Calculated properties

Task: estimate the r2SCAN meta-GGA result for an O atom (bonded to 1 In, 1 Ga and 1 Zn; to 1 In, 2 Ga and 1 Zn without the defect; 2.38 Å from the defect) at an O vacancy (charge +2; the missing O was bonded to 1 In, 1 Ga and 2 Zn; nearest metals Zn at 1.6 Å, In at 2.3 Å, Zn at 2.3 Å, Ga at 2.7 Å and In at 3.4 Å) in melt-quenched amorphous InGaZnO₄ (quench rate 270 K/ps) (remark: not checked against measurements; a learned potential made the glass; without the cell's charged background, about 0.2 eV higher per unit of positive charge; with the core hole its sign may differ).
Answer: initial-state O 1s binding-energy shift (relative to its element's mean in the defect-free film) 0.11 eV and initial-state O 1s binding-energy shift (relative to the same atom without the defect) -0.22 eV